Calculated properties

crystal	space group	theory	electron-phonon mass enhancement parameter λ
Ag-Au-Bi compound AgAu3Bi2	#166	linear response in PBEsol	0.51
A15 Mo3Os	#223	linear response in PBEsol	1.35
Y2C2S	#12	linear response in PBEsol	0.46
Ti2AlO	P63/mmc	linear response in PBEsol	0.62
Nb2TcB2	P4/mbm	linear response in PBEsol	0.50
Li-Cd-Tl compound Li2CdTl	#225	linear response in PBEsol	0.56
CaPdCd2	Cmcm	linear response in PBEsol	0.33
magnesium aluminum silicide MgAl2Si2	#164	linear response in PBEsol	0.39
C15 Laves phase BaPd2	-	linear response in PBEsol	0.11
Ca2TlPb	Fm-3m	linear response in PBEsol	0.49
HfZrCu	Ima2	linear response in PBEsol	1.51
Li-Ir-Ga compound LiIr2Ga	#225	linear response in PBEsol	0.61